Mn2Te3 (R-3c), biaxial ε_∥ = +0.8%, (0001) plane
functional: WC
density of states within about 0.2 eV of the Fermi level: 0.740 states/eV per atom
largest spin moment on one atom: 2.840 μB

MnVAsP (P3m1), at 4.5 GPa
functional: optB86b-vdW
density of states within about 0.2 eV of the Fermi level: 0.711 states/eV per atom
mean Fermi velocity: 2.263 10⁵ m/s
spin polarisation near the Fermi level: 6.85 %
largest spin moment on one atom: 1.651 μB

Sc2ZrAs2Se2 (Pmmm), biaxial ε_∥ = +1%, (001) plane
functional: GGA-PBE
density of states within about 0.2 eV of the Fermi level: 0.387 states/eV per atom

Hf2ZrTi2N5 (Imm2), +1% biaxial strain in the (001) plane
functional: vdW-DF-cx
density of states within about 0.2 eV of the Fermi level: 0.362 states/eV per atom
energy relative to the unstrained cell: 3.652 meV/atom
mean in-plane stress, positive in tension: 5.075 GPa

iron(II) sulfide, 2D slab, +1.5% in-plane uniaxial strain perpendicular to the shortest lattice vector, other dimensions fixed
functional: r²SCAN
density of states within about 0.2 eV of the Fermi level: 0.432 states/eV per atom

rock-salt silver fluoride
functional: LDA
remark: doubtful
density of states within about 0.2 eV of the Fermi level: 0.257 states/eV per atom

titanium monosilicide (Cmmm), biaxial ε_∥ = +3%, (100) plane
functional: GGA-PBE
density of states within about 0.2 eV of the Fermi level: 0.632 states/eV per atom
mean in-plane stress, positive in tension: 5.218 GPa

Bi2RuFeO6 (R3)
functional: GGA-PBEsol
density of states within about 0.2 eV of the Fermi level: 0.695 states/eV per atom
spin polarisation near the Fermi level: 15.09 %
largest spin moment on one atom: 3.599 μB

HfNb2CN2 (P3m1)
functional: r2SCAN+rVV10
density of states within about 0.2 eV of the Fermi level: 0.392 states/eV per atom

CdI2-type platinum diselenide
functional: TPSS
density of states within about 0.2 eV of the Fermi level: 0.236 states/eV per atom

CoNiGe2 (Pmn2_1), under +6.75% shear between [001] and [010]
functional: GGA-PBEsol
density of states within about 0.2 eV of the Fermi level: 0.400 states/eV per atom
energy relative to the unstrained cell: 23.32 meV/atom
shear stress: 8.459 GPa

Al2NAs (Pmn2_1), +2% uniaxial strain parallel to [100]
functional: GGA-PBE
density of states within about 0.2 eV of the Fermi level: 0.070 states/eV per atom

TiPd4AlI2 (Imm2), biaxial ε_∥ = -1.2%, (001) plane
functional: LDA
density of states within about 0.2 eV of the Fermi level: 0.783 states/eV per atom

Pt6AgZn (P4/mmm), +1% uniaxial strain parallel to [100]
functional: GGA-PBEsol
density of states within about 0.2 eV of the Fermi level: 0.781 states/eV per atom
energy relative to the unstrained cell: 0.626 meV/atom
uniaxial stress, positive in tension: 1.366 GPa

TiNiSi2 (P4/mmm), +1% uniaxial strain parallel to [001]
functional: TPSS
density of states within about 0.2 eV of the Fermi level: 0.471 states/eV per atom

Heusler MnNi2Ge (Fm-3m), pressurized to 5 GPa
functional: GGA-PBE
density of states within about 0.2 eV of the Fermi level: 0.665 states/eV per atom
mean Fermi velocity: 4.046 10⁵ m/s
spin polarisation near the Fermi level: -24.79 %
largest spin moment on one atom: 3.377 μB